{"compound": "GaInAs₂", "space_group": "P4̄m2", "system": "constrained to the InGaP₂ lattice", "method": "DFT-r2SCAN", "hole mass (harmonic mean over directions) [m_e]": 0.132}
{"compound": "Ta₃N₅", "space_group": "Cmcm", "system": "+0.8% equibiaxial strain in (001)", "method": "DFT-PBE", "remark": "doubtful", "hole mass (harmonic mean over directions) [m_e]": 0.557}
{"compound": "Mg₄CdS₅", "space_group": "P3m1", "method": "DFT-PBEsol", "hole mass (harmonic mean over directions) [m_e]": 0.636}
{"compound": "MoW₃Se₈", "space_group": "Pmm2", "system": "external pressure of 6 GPa", "method": "GLLB-SC", "hole mass (harmonic mean over directions) [m_e]": 0.737}
{"compound": "Zn₅Se₄Te", "space_group": "I4̄m2", "system": "applied [110]–[001] shear of +3%", "method": "DFT-PBEsol", "hole mass (harmonic mean over directions) [m_e]": 0.231, "energy relative to the unstrained cell [meV/atom]": 2.460, "shear stress [GPa]": 1.111}
{"compound": "Al₂Ga₂P₃As", "space_group": "Pm", "system": "(100) biaxial strain, ε_∥ = +3.6%, ε_⊥ = 0", "method": "DFT-PBEsol", "hole mass (harmonic mean over directions) [m_e]": 0.215, "energy relative to the unstrained cell [meV/atom]": 31.38, "mean in-plane stress, positive in tension [GPa]": 6.266}
{"compound": "ferroelectric NbLiO₃", "system": "-0.75% equibiaxial strain in (0001)", "method": "DFT-PBE", "hole mass (harmonic mean over directions) [m_e]": 1.952, "energy relative to the unstrained cell [meV/atom]": 0.939, "mean in-plane stress, positive in tension [GPa]": -1.639}
{"compound": "Al₃Ga₂P₂As₃", "space_group": "Imm2", "method": "DFT-PBEsol", "hole mass (harmonic mean over directions) [m_e]": 0.220}
{"compound": "Mg₄S₃Te", "space_group": "Pm", "system": "uniaxially strained by +0.75% along [010]", "method": "PW91", "hole mass (harmonic mean over directions) [m_e]": 0.695}
{"compound": "GeTeO4", "space_group": "Cmmm", "method": "DFT (LDA)", "hole mass (harmonic mean over directions) [m_e]": 0.554}
{"compound": "SnSi₅", "space_group": "Imm2", "method": "DFT (LDA)", "hole mass (harmonic mean over directions) [m_e]": 0.198, "shear modulus (Hill average) [GPa]": 56.76, "Young's modulus (Hill average) [GPa]": 139.4}
{"compound": "cubic perovskite NbRbO₃", "method": "vdW-DF-C09", "remark": "doubtful", "hole mass (harmonic mean over directions) [m_e]": 1.401}
{"compound": "Zn₃K₂P₂Cl₂", "space_group": "Ima2", "method": "DFT-PBE", "remark": "doubtful", "hole mass (harmonic mean over directions) [m_e]": 1.690}
{"compound": "ZrS₂", "space_group": "Pca2₁", "system": "+1.5% axial strain along [100] at fixed cross-section", "method": "GFN1-xTB (tight binding)", "hole mass (harmonic mean over directions) [m_e]": 0.819, "energy relative to the unstrained cell [meV/atom]": 1.538, "uniaxial stress, positive in tension [GPa]": 1.507}
{"compound": "alpha-MoHg₂O₄", "space_group": "C2/c", "system": "uniaxially strained by +1.6% along [001]", "method": "DFT (LDA)", "hole mass (harmonic mean over directions) [m_e]": 0.529}
{"compound": "Cu2WS2Se2", "system": "sheet, +1.6% biaxial strain in its plane", "method": "PW91", "hole mass (harmonic mean over directions) [m_e]": 0.533}